First-principles data

Calculations on a film of Nb (110) on HoAs (100) with r²SCAN+rVV10 yield a work per unit area to separate the interface into two free surfaces of 2.27 J/m^2, a shortest film–substrate distance of 2.67 angstrom and a CPD of 0.70 eV. With r²SCAN+rVV10 with HSE06 band edges, we obtain for Mg2Si (110) with a Si3Ge (112) [diamond structure (110)] overlayer a barrier height for holes going from the film to the substrate of 0.05 eV and a barrier height for electrons going from the substrate to the film of 0.34 eV. With DFT (r2SCAN), we obtain for the crystalline HfZrC2/a-HfO2 interface, with 2 interfacial O atoms per nm² (remark: a learned potential made the glass; this method failed its lab check) an effective work function of 3.416 eV. Calculations on the GaN–a-Hf0.8Sr0.2O1.1N0.47 interface with r²SCAN with hybrid band edges (remark: a learned potential made the glass; this method failed a lab check: barrier for electrons) yield an electron tunneling barrier of 1.389 eV. Calculations on PdSb on CdSe(0001) with DFT (r2SCAN) yield an interfacial energy of 0.64 J/m^2. Calculations on I4/mmm Rb2CaH4(001) on F-43m DyNiSb(100) with r²SCAN+rVV10 with HSE06 band edges (remark: 4f levels left out) yield a barrier height for holes going from the film to the substrate of -3.85 eV and a barrier height for electrons going from the substrate to the film of 0.15 eV. With r²SCAN+rVV10, we obtain for a film of BaAg5 (0001) on Zr (0001) a work per unit area to separate the interface into two free surfaces of 2.62 J/m^2, a shortest film–substrate distance of 2.77 angstrom and a CPD of -0.25 eV. With r²SCAN with HSE06 band edges, we obtain for the CoSi2–4H-SiC (0001) interface (remark: this method failed its lab check) an n-type SBH of 0.61 eV and a p-type SBH of 2.53 eV. As measured, CoSi2 on SiC has a Schottky barrier for electrons of 1.05 eV (n-type, lightly doped) and a Schottky barrier for holes of 1.9 eV (p-type, lightly doped).